Computed values

DFT (PBEsol) predicts that tetragonal Ba2MgF6 in I4/mmm (biaxial ε_∥ = -0.75%, (001) plane) (remark: without LO-TO splitting) has a top zone-centre optical mode of 524 1/cm.

DFT (PBEsol) predicts that trigonal Na6OPo2 in P-3m1 (remark: without LO-TO splitting) has a top zone-centre optical mode of 353 1/cm.

HSE06 hybrid DFT predicts that MnFeGa2 in Fm-3m (on the lattice of MnFeAl2) (remark: without LO-TO splitting) has a top zone-centre optical mode of 219 1/cm.

r2SCAN meta-GGA gives PdCu2Sn2 in P-6m2 (remark: without LO-TO splitting) a top zone-centre optical mode of 222 1/cm.